Computed values

aqueous oxidation of the Si-B bond of SiH2(OH)-BH3⁻ (a cluster model of boron-doped silicon) by H2O2, 3 extra explicit waters, c(etchant) = 1 mol/L, oxidation in one step by LC-ωPBE-D3(BJ)/SMD//B3LYP-D4 (remark: this method missed its lab check; B3LYP-D4 and ωB97M-V disagree, so the saddle may be misplaced) -> maximum Gibbs energy rise from the reactants or any minimum to a later transition state at 25 °C 171.1 kJ/mol, log10 of the Eyring rate constant per bond (s⁻¹) at 25 °C and 1 M etchant -17.2
SiSiSi/Ru(10-15) adsorption system by RPBE//rev-vdW-DF2 (remark: the same calculation in rev-vdW-DF2 missed its lab check; an adsorbate's atoms are at most weakly bonded to each other; some starts fell apart, so it may be short-lived) -> ΔE_form (ref. SiH4(g) and H2(g)) -5.44 eV
α-Al2O3 (R-3c), P migration by the interstitial mechanism, path: the lowest for long-range travel, charge -1 by DFT (r2SCAN) (remark: a rival form or path lies close; not checked against measurements) -> Em(ΔV/V0 = -1.5%, hydrostatic strain) 1.387 eV, Em(ΔV/V0 = +1.5%, hydrostatic strain) 1.091 eV, diffusion barrier at -2% equibiaxial strain in the (001) plane 1.141 eV, diffusion barrier at +2% equibiaxial strain in the (001) plane 1.377 eV, migration energy at -1% strain under uniaxial stress along [100], most favorable orientation 1.199 eV, migration energy at +1% strain under uniaxial stress along [100], most favorable orientation 1.236 eV
gaseous CH3C(CH2)(CH3)CHO by ωB97M-V//ωB97X-D3(BJ) (remark: not checked against measurements) -> adiabatic electron affinity including structural rearrangement of the anion 1.08 eV